At the DFT-PBEsol level, Pb_Ti (14-fold site) in ω-Ti (site fraction 1/36) (remark: doubtful: the average over energy may be far from the value at the Fermi level itself, and can even change the other way) shows a density of states N(E) averaged over approximately EF ± 0.4 eV of 1.149 states/eV per atom.

At the DFT-PBEsol level, Ti substituting for V in ZnVAlO4 [Imma] (1 in 4) shows a density of states N(E) averaged over approximately EF ± 0.4 eV of 0.314 states/eV per atom, a DOS spin polarization near EF of 88.65 %, a M_tot per cell of 7 μB and a largest atomic spin magnetic moment of 1.751 μB.

According to r2SCAN+SOC, Bi_Pd (11-fold site) in palladium germanide (Pd2Ge) [P31m, No. 157] (site fraction 1/18) has a density of states N(E) averaged over approximately EF ± 0.4 eV of 0.241 states/eV per atom.

At the DFT-PBEsol level, Ga_La (q = 0) in La-Rh-Ga-Sn compound La2Rh4GaSn3 [P-4m2, No. 115] (cell size N_atoms = 30) shows a density of states N(E) averaged over approximately EF ± 0.4 eV of 0.571 states/eV per atom.